Computed values

Within PBEsol, SbNO (P2$_1$/c) (remark: doubtful) is found to have a D(E) averaged from about 0.4 eV below to about 0.4 eV above E$_F$ of 0.083 states/eV per atom.
Within PBEsol+D3(BJ), Na3AsTe4 (I-42m) (at 3 GPa) is found to have a D(E) averaged from about 0.4 eV below to about 0.4 eV above E$_F$ of 0.335 states/eV per atom.